Simulation summary

Within ωB97X-D3(BJ), gaseous Fe(allyl)⁻ (quintet, anion of: (allyl)iron) is found to have an E$_{ZPE}$ of 1.835 eV.